Calculations on the reaction HF(g) → HF(surface, split or whole) on hydroxylated m-ZrO2(001) (7.5 bridging OH/nm²) after adsorption of 7.5 HF/nm² (1.07 nm² cell) with r2SCAN+rVV10 (remark: not checked against measurements; a rebuilt layer, which a real surface needn't reach) yield an average reaction energy from zero to this coverage of -1.52 eV and a mean differential reaction energy over the coverage step from 5.6 per nm² to this coverage of -1.39 eV.
With PBEsol (partly with r2SCAN force constants) + T-matrix and Boltzmann transport, we obtain for the nickel interstitial in alpha-gallium oxide in R-3c (charge +2, 2 unpaired electrons, no free-carrier scattering, 1e20 defects/cm³, averaged over directions) (remark: the same calculation in r2SCAN missed its lab check on dopants that give free carriers; the defect's scattering is probably a little low; leaves out scattering by the defect's spin or reorientation) a phonon thermal conductivity at 300 K with mean free paths limited to 20 nm by boundary scattering of 4.89 W/m-K, a phonon thermal conductivity at 300 K with mean free paths limited to 100 nm by boundary scattering of 7.13 W/m-K and a phonon thermal conductivity at 300 K with mean free paths limited to 1000 nm by boundary scattering of 10.3 W/m-K.
Calculations on the silver interstitial in normal spinel magnesium aluminate with r2SCAN with HSE06 band edges (remark: a lower state may be missing; such peaks were too low in GaN) yield an Eem (radiative e⁻ capture, initial charge +2) of 4.36 eV.
Calculations on the gas-phase protolysis MoHCp(CO)3 + HCOOH → MoH(HCOO)(CO)3 + CpH with ωB97X-D3(BJ) (ωB97X-V for some structures) yield a change in entropy from reactants to products at 298 K and 1 bar of 19.3 J/(mol K) and a ZPE correction to ΔH_rxn of -5.5 kJ mol⁻¹.
Calculations on a Si vacancy near the interface of SiO2 on Si(111) (1.5 Å into the Si from interface 2, at a site bonded to 4 Si) with HISS (remark: one site in one model; one charge is only metastable; the defect moves or rebonds away from this site; the same calculation in HSE06 missed its lab check) yield an E(+2/+1) − EV, with EV of Si of -0.32 eV.
Calculations on a Ga atom (bonded to 6 O; to 5 O without the defect; 2.40 Å from the defect) at interstitial H (charge +1; as a hydroxyl; nearest metals Ga at 2.4 Å, Zn at 2.4 Å, Zn at 2.7 Å, In at 3.0 Å and In at 3.2 Å) in amorphous mixed oxide of indium, gallium and zinc in the atomic proportions 3:1:1 with DFT (r2SCAN) (remark: not checked against measurements; a learned potential made the glass; without the cell's charged background, about 0.2 eV higher per unit of positive charge; with the core hole its sign may differ) yield a ΔEB(Ga 1s, initial state) with respect to the pristine-film Ga average of 0.30 eV and a ΔEB(Ga 1s, initial state) with respect to the same site in the defect-free cell of 0.28 eV.
With r2SCAN+rVV10, we obtain for the reaction HF(g) → F(surface) + 1/2 H2(g) on F/Ag(100) with 6.0 F atoms nm⁻² adsorbed on the originally clean surface (1.33 nm² cell) (remark: this method missed its lab check) an average reaction energy from zero to this coverage of -0.17 eV.
Calculations on an In atom (neighbours O at 2.17, 2.19, 2.20, 2.24 and 2.26 Å; H at 1.87 Å; nearest metal Ga at 3.15 Å; 1.87 Å from the defect) at an O vacancy with one H 2.2 Å away (charge -1; as H on metal; the missing O was bonded to 1 In and 2 Ga; the metals nearest to the vacant site are Ga at 1.0 Å, Ga at 1.8 Å, In at 2.7 Å, In at 3.0 Å and Zn at 3.4 Å) in amorphous mixed oxide of indium, gallium and zinc in the atomic proportions 2:1:1 with HSE06 ΔSCF on r2SCAN geometries (remark: not checked against measurements; a learned potential made the glass; metals trap two of the electrons, and in HSE06 such forms are almost never as stable as charge +1; without the cell's charged background, about 0.2 eV higher per unit of positive charge) yield an In 3d core-level binding energy shift relative to the In average in the defect-free film of -0.10 eV.